Formula & System & Method & Remark & Activation barrier for the back reaction starting from separately adsorbed products [eV] \\
\hline
the reaction CH3CH2I* → CH2CH2I* + H* on Ru(0001) precovered with 4.9 C2H5 per nm² & 1.02 nm² cell & r2SCAN+rVV10//rev-vdW-DF2 & the same calculation in rev-vdW-DF2 missed its lab check on clean surfaces' barriers; an adsorbed state may be short-lived; the layer has a lower arrangement that the search missed; the barrier may be too high, as the path starts above the reactants' lowest state; the search may have missed a lower arrangement of the layer & 0.72 \\